DFT results

BaCuZn (P63/mmc)
functional: r²SCAN
spectral width of the hyperbolic regime: 0.00 eV
mean ε2 over 800–2500 nm (interband only, no Drude term): 30

SrMnO(BO3) (Pnma)
functional: r2SCAN+U
avg. Bader vol. (Sr): 16.9 Å³
avg. Bader vol. (Mn): 8.2 Å³
avg. Bader vol. (B): 1.6 Å³
avg. Bader vol. (O): 14.0 Å³

La2Zn5Si (Cmcm)
functional: r²SCAN
Re εr at 633 nm wavelength: -0.14
Im(ε) at 633 nm: 23

RbAgPuTe3 (Cmcm)
functional: r2SCAN+rVV10
m*h,∥c: 1.0 m0
a-axis hole effective mass: 1.5 m0

Zn2Ga3Al (P21/m)
functional: r²SCAN
g(EF): 0.22 per eV per atom

Fr2EuP2O7 (C2/c)
functional: r2SCAN shifted to the HSE06 gap
RI (λ = 589 nm, ⊥ ab plane): 1.68
n (E ∥ a, λ = 589 nm): 1.70
refractive index along the b axis at 589 nm: 1.70

IrAl2 (Pnma), 193Ir Mössbauer spectrum
functional: r²SCAN
isomer shift (IS) at the Ir site relative to Ir metal: 0.39 mm/s

Sr2Zn2Ga3 (C2/m)
functional: r²SCAN
imaginary part of the interband dielectric function at 3 eV: 10
imaginary part of the interband dielectric function at 5 eV: 5.1

Sc5S7 (C2/m)
functional: r²SCAN
resistivity × MFP, worst axis: 257 ×10⁻¹⁶ Ω m²

Na2LaPaS4 (P2/m)
functional: r²SCAN
size of the spin moment per protactinium atom with spin-orbit interaction included: 1.15 μB

WOBr4 (I4)
functional: HSE
calculated direct band gap: 1.81 eV
calculated band gap including spin-orbit coupling: 1.57 eV
calculated min. direct gap (incl. SOC): 1.57 eV

RaRhIrO6 (P312)
functional: r²SCAN
minimum Ir–O interatomic distance: 1.93 Å
minimum Rh–O interatomic distance: 1.96 Å
minimum Ra–O interatomic distance: 2.76 Å

Hf4Ge2CN (P-3m1)
functional: r²SCAN
⟨q_Bader⟩(Hf): 1.66 e
⟨q_Bader⟩(Ge): -1.20 e
⟨q_Bader⟩(C): -2.23 e
⟨q_Bader⟩(N): -2.02 e

Y4Ge5Si2 (P2/m)
functional: r²SCAN
CIELAB lightness L*: 81
a* value: 1
CIE b*: 4
chroma in the CIE L*a*b* colour space: 4

Rb2NaLiS2 (Ibam)
functional: r2SCAN+rVV10 shifted to the HSE06 gap
refractive index in the long-wavelength limit: 1.88
ε∞: 3.54
589 nm refractive index: 1.95
static electronic birefringence: 0.016
birefringence at 589 nm: 0.019
Abbe value: 19

Zr2Ru5GaB2 (P4/mbm)
functional: r²SCAN
imaginary part of the interband dielectric function at 0.5 eV: 52
imaginary part of the interband dielectric function at 0.75 eV: 35
imaginary part of the interband dielectric function at 1 eV: 26
imaginary part of the interband dielectric function at 1.25 eV: 22
imaginary part of the interband dielectric function at 1.5 eV: 18
imaginary part of the interband dielectric function at 2 eV: 19